rubidium magnesium bromide Rb4MgBr6 (R-3c), (01-11) surface by r2SCAN+rVV10 → specific surface energy 0.29 J m-2
lutetium bismuth oxide Lu2BiO2 (I4/mmm), (102) surface by r²SCAN → specific surface energy 0.90 J m-2
(21-31)-oriented intermetallic SrAu5 surface (P6/mmm) by r²SCAN → specific surface energy 0.86 J m-2
zirconium platinum antimonide Zr3Pt4Sb4 (I-42m), (100) surface by r²SCAN → specific surface energy 1.42 J m-2
zirconium oxide Zr6O (P222_1), (201) surface by r²SCAN → specific surface energy 1.77 J m-2
(311)-oriented Mg6Cu16Si7-type Ni16Hf6Ge7 surface, spin-unpolarized by r²SCAN → specific surface energy 2.29 J m-2
titanium chromium arsenide TiCrAs2 (P-3m1), (01-11) surface by r²SCAN → specific surface energy 1.24 J m-2
(001)-oriented intermetallic HfNbSn surface (I4/mmm) by r²SCAN → specific surface energy 1.20 J m-2
(107)-oriented intermetallic Ni4Pt5 surface (I4/mmm) by r2SCAN+rVV10 → specific surface energy 2.29 J m-2
MgZn4Se5 (P3m1), (11-21) surface by r²SCAN → specific surface energy 0.46 J m-2
(10-14)-oriented mu-Ni7Ta6 surface by r²SCAN → specific surface energy 2.80 J m-2
scandium iron telluride Sc6FeTe2 (P-62m), (21-30) surface by r²SCAN → specific surface energy 0.93 J m-2
indium telluride In3Te2 (R-3m), (01-15) surface by r²SCAN → specific surface energy 0.22 J m-2
(101)-oriented Ti6ON2 surface (P4_2/mnm) by r²SCAN → specific surface energy 2.53 J m-2
(110)-oriented NaBa7O16 surface (I4mm) by GGA-PBEsol → specific surface energy 0.39 J m-2
MnV2O4 (Fd-3m), (311) surface by r²SCAN (remark: may be polar) → specific surface energy 1.47 J m-2
HfZr4C5 (I4/mmm), (110) surface by r²SCAN → specific surface energy 1.74 J m-2
Fe4Ni3 (I4/mmm), (101) surface by r²SCAN → specific surface energy 2.58 J m-2
zirconium iron silicide Zr2Fe3Si (P6_3/mmc), (11-22) surface by r²SCAN → specific surface energy 2.32 J m-2
(101)-oriented Ga24Ge5O48C surface (P2/m) by r²SCAN → specific surface energy 1.04 J m-2
hafnium osmium antimonide HfOsSb (F-43m), (100) surface by r²SCAN → specific surface energy 1.67 J m-2
(001)-oriented Zr2SiAsSe2 surface (P-4m2) by r²SCAN → specific surface energy 0.07 J m-2
Ta11Al4 (P42/mnm), (301) surface by r²SCAN → specific surface energy 2.60 J m-2
(10-14)-oriented intermetallic SrGaSn surface (P6_3/mmc) by GGA-PBEsol → specific surface energy 0.62 J m-2